Crystal & Symmetry & Case & Theory & Remark & Result \\
\hline
alpha-Al2O3 & R-3c & Si on Al's site next to a vacancy of Al, charge 0, C3 symmetry & PBEsol at r²SCAN's lattice & - & mean distance from Si to 3 O neighbours (for the defect's Si) 1.766 Å \\
Zn$_2$SnO$_4$ (P$_{4122}$) with 6.25% of the Zn sites occupied by Mo (1.5×10²¹ cm⁻³) & - & neutral dopant in a periodic supercell, site coordinated by 6 O, undoped r2SCAN lattice parameters, without SOC & TASK on r²SCAN geometries & not checked against measurements & computed mean energy of the majority-spin impurity band in the gap (above the valence band edge) 1.94 eV; computed bottom of the majority-spin impurity band in the gap (above the valence band edge) 1.75 eV; computed top of the majority-spin impurity band in the gap (above the valence band edge) 2.08 eV; filling of the majority-spin impurity band in the gap 100 %; share on Mo of the majority-spin impurity band in the gap 78 %; share on Mo's neighbors of the majority-spin impurity band in the gap 13 % \\
Si$_{40}$C$_{44}$H$_{60}$ model of a-SiC:H at 42 at% H & - & reaction Si-C + CH3OH → Si-OCH3 + H-C of one molecule with one Si-C bond, arithmetic mean across 3 typical bonds & r²SCAN+rVV10 & barely checked against measurements; the glass is a bond-switching model; probably about 0.2 eV too low, to judge by coupled cluster on molecules; at some sites a higher saddle may lie on the way & transition-state energy (relative to the free gas and the empty glass) 2.97 eV; activation barrier (from the molecule's lowest state beside the bond) 2.82 eV \\
amorphous phase of In-Ga-Zn-O with 2:1:2 cation stoichiometry & - & 28 Zn atoms, quenched structure 5, no defects & HSE06 on r²SCAN geometries & such values missed their lab check; a learned potential made the glass & mean size of the quadrupole coupling C_Q of ⁶⁷Zn (over all) 21.4 MHz; mean size of the quadrupole coupling C_Q of ⁶⁷Zn (over the 23 bonded to 4 O) 22.9 MHz; mean size of the quadrupole coupling C_Q of ⁶⁷Zn (over the 5 bonded to 5 O) 14.4 MHz \\
ditungsten carbide (W$_2$C) & P-31m, #162 & Bi substituting for W (BiW), Δμ$_i$ ≤ 0 and vacancy E$_f$ ≥ 0 as the only bounds on the rich limits, no limits from other compounds & optB86b-vdW on r²SCAN geometries & not checked against measurements & solution energy (W-rich, Bi from bulk Bi) 5.47 eV; solution energy (C-rich, Bi from bulk Bi) 5.39 eV \\
Nb3Al & Pm-3n & free-standing 1.76 nm thick (100) film, 13 atomic layers, both faces Al/Nb-terminated, 300 K, current along the more conductive in-plane <100> axis, by projection on atomic spheres & r²SCAN & magnetic here, unlike the bulk, perhaps spuriously; functionals differ widely on its moments & share of the ballistic conductance (layer 1 from the top, Al/Nb) 8.0 %; share of the ballistic conductance (layer 2 from the top, Nb) 4.7 %; share of the ballistic conductance (layer 3 from the top, Al/Nb) 8.8 %; share of the ballistic conductance (layer 4 from the top, Nb) 5.7 %; share of the ballistic conductance (layer 5 from the top, Al/Nb) 10.7 %; share of the ballistic conductance (layer 6 from the top, Nb) 5.8 % \\
the aqueous oxidation of the Ge-Ge bond of Ge(GeH3)(SiH3)(OH)-GeH3 (a cluster model of SiGe) by peracetic acid & - & 3 further explicit waters, etchant at 1 mol/L, one-step oxidation & ωB97M-V/SMD//B3LYP-D4 & this method missed its lab check & electronic energy of the transition state relative to the separated reactants (2 Ge-O bonds form, Ge-Ge breaks, O-O breaks and H transfer) 59.2 kJ/mol \\
bare GaN(10-10) & - & band of the antisymmetric Ga-N stretch of N bonded to three Ga and Hf (the 3rd highest in wavenumber of 3 such; one mode per cell) at the reacting site after the step HfCl4 → HfCl3* + Cl*, 1.0 nm² cell & GGA-PBEsol & not checked against measurements; the product may have lower forms; less sure, as it couples to atoms that were held; rough, from few k-points & infrared intensity (per cell, summed over both in-plane directions) 1000 km/mol \\